{"compound": "Mo2W10Sc5Li2Na", "space_group": "P4mm", "method": "r²SCAN", "mass per unit volume [g/cm^3]": 9.85, "E_coh [eV atom⁻¹]": 5.71, "Fermi-level density of states [per eV per atom]": 0.583}
{"compound": "MgWN2", "space_group": "P63/mmc", "method": "r²SCAN", "mass per unit volume [g/cm^3]": 10.15, "energy relative to the most stable decomposition products [meV/atom]": -201, "E_coh [eV atom⁻¹]": 5.90}
{"compound": "Sr16PtTe15O64", "space_group": "P2", "method": "r²SCAN", "mass per unit volume [g/cm^3]": 5.10, "energy relative to the most stable decomposition products [meV/atom]": 14, "E_coh [eV atom⁻¹]": 4.53}
{"compound": "AlTc2Mo", "space_group": "Fm-3m", "method": "r²SCAN", "mass per unit volume [g/cm^3]": 9.14, "energy relative to the most stable decomposition products [meV/atom]": 49, "E_coh [eV atom⁻¹]": 5.73, "Fermi-level density of states [per eV per atom]": 0.74}
{"compound": "CrW", "space_group": "Pm-3m", "method": "r²SCAN", "mass per unit volume [g/cm^3]": 14.35, "energy relative to the most stable decomposition products [meV/atom]": 144, "E_coh [eV atom⁻¹]": 5.58, "Fermi-level density of states [per eV per atom]": 0.47}
{"compound": "Zr3BiCa23RbO32", "space_group": "Cm", "method": "r2SCAN0", "mass per unit volume [g/cm^3]": 3.80, "energy relative to the most stable decomposition products [meV/atom]": 30}
{"compound": "Al5GaIn5ScO18", "space_group": "Cm", "method": "r²SCAN", "mass per unit volume [g/cm^3]": 5.22, "energy relative to the most stable decomposition products [meV/atom]": 34, "E_coh [eV atom⁻¹]": 5.54}
{"compound": "A15 Nb3Sb", "experiment": "density = 8.83 g/cm³ (β-W)", "method": "r²SCAN", "mass per unit volume [g/cm^3]": 9.02, "energy relative to the most stable decomposition products [meV/atom]": -140, "E_coh [eV atom⁻¹]": 5.80, "Fermi-level density of states [per eV per atom]": 0.33}
{"compound": "Pt3Te2", "space_group": "R32", "method": "r2SCAN+rVV10", "mass per unit volume [g/cm^3]": 13.33, "E_coh [eV atom⁻¹]": 4.92, "Fermi-level density of states [per eV per atom]": 0.30}
{"compound": "CsRbHf4Zr4N10", "space_group": "Pm", "method": "r²SCAN", "mass per unit volume [g/cm^3]": 8.69, "energy relative to the most stable decomposition products [meV/atom]": 24, "E_coh [eV atom⁻¹]": 6.55, "Fermi-level density of states [per eV per atom]": 0.04}
{"compound": "Ga6ZnAu2Ti3", "space_group": "P4/mmm", "method": "r2SCAN+rVV10", "mass per unit volume [g/cm^3]": 9.17, "energy relative to the most stable decomposition products [meV/atom]": 7, "E_coh [eV atom⁻¹]": 3.95, "Fermi-level density of states [per eV per atom]": 0.45}
{"compound": "W4Sb3As3Te2Se6", "space_group": "P3", "method": "r2SCAN+rVV10", "mass per unit volume [g/cm^3]": 7.27, "E_coh [eV atom⁻¹]": 4.30}